Calculated properties

With GGA-PBEsol, we obtain for Ti2N2O in I4/mmm a volume of 13.9 Å³ per atom.
Calculations on rock salt BaO (+0.8% uniaxial strain along [001]) with GGA-PBEsol yield a volume of 20.8 Å³ per atom.
Calculations on BiRbOTe in R3m with r²SCAN yield a density of 6.685 g/cm³, a mean distance to the nearest neighbour of 2.783 Å, a lattice constant a of 4.040 Å, a lattice constant c of 23.10 Å and a mean distance from the O site to its 3 nearest neighbours of 2.572 Å.
Calculations on Ba2SrPbSe4 in P2/m (+2.25% biaxial strain in the (001) plane) with r²SCAN yield an energy relative to the unstrained cell of 6.753 meV/atom and a mean in-plane stress, positive in tension of 1.413 GPa.